{"formula": "triclinic Cd2Be3Se4S", "sg": "P1", "case": "(3-10) face", "xc": "r²SCAN+rVV10", "E_surf [J m⁻²]": 0.54}
{"formula": "β-In2Se3", "xc": "r²SCAN+rVV10", "shear modulus [GPa]": 21, "elastic modulus (E) [GPa]": 53}
{"formula": "hexagonal SrRh6SbAs3", "sg": "P-6m2", "xc": "LDA", "formation energy per atom [eV atom⁻¹]": -0.62}
{"formula": "rhombohedral Ca2ErTaO6", "sg": "R3", "experimental value": "Ca(Er0.5Ta0.5)O3 (alloy, perovskite, P21/c): static permittivity = 26 (ceramic, microwave frequency)", "xc": "r2SCAN", "εs": 13.7}
{"formula": "Ca2V3O8", "sg": "C2/m", "xc": "HSE06", "atomic volume [Å³/atom]": 12.0}
{"formula": "tetragonal Zr2TiO6", "sg": "P42/mnm", "xc": "HSE06", "computed minimum direct band gap [eV]": 4.28}
{"formula": "orthorhombic SrSnO3", "sg": "Pnma", "xc": "derived from the study of a defect (r²SCAN, against HSE06's band edges), and from the study of self-trapping (r²SCAN, with the carrier's self-interaction removed)", "energy cost of replacing a hole with a proton [eV]": -1.22}
{"formula": "cubic Cu6HfWTe4Se4", "sg": "F-43m", "xc": "r2SCAN", "shear modulus [GPa]": 23, "elastic modulus (E) [GPa]": 58}
{"formula": "Cs4Li4Cu2Ga2Se5S3", "sg": "C2", "xc": "DD-RSH-CAM with spin-orbit coupling", "computed band-gap energy [eV]": 3.77}
{"formula": "α-Ta2C", "experimental value": "formation enthalpy = -197.5 kJ/mol (298 K)", "xc": "r2SCAN", "formation energy per atom [eV atom⁻¹]": -0.70}
{"formula": "trigonal Sc4B2N3", "sg": "P-3m1", "xc": "r2SCAN", "shear modulus [GPa]": 173, "elastic modulus (E) [GPa]": 406}
{"formula": "trigonal Ta2CS2", "sg": "P3m1", "xc": "r²SCAN+rVV10", "net magnetization [μB/atom]": 0.00}
{"formula": "Ga4Al2O9", "sg": "C2/m", "xc": "HSE06 with spin-orbit coupling where it matters, over all directions", "me* [m_0]": 0.33}
{"formula": "monoclinic VO(NO3)3", "sg": "P21/c", "case": "(111) face", "xc": "r²SCAN+rVV10", "E_surf [J m⁻²]": 0.14}
{"formula": "triclinic Sr21Ti9O40", "sg": "P1", "xc": "r2SCAN", "crystallographic density Dx [g cm⁻³]": 4.92, "decomposition energy (negative if stable) [meV per atom]": 52, "cohesive energy per atom [eV atom⁻¹]": 5.98}
{"formula": "tetragonal CuMg2AlTe4", "sg": "I-4", "xc": "the study of doping limits (r²SCAN+rVV10, against HSE06's band edges)", "p-type pinning energy relative to the VBM [eV]": 0.49, "CBM energy minus n-type Fermi-level pinning energy [eV]": 1.26, "lower of the n-type and p-type doping limits [eV]": 0.49}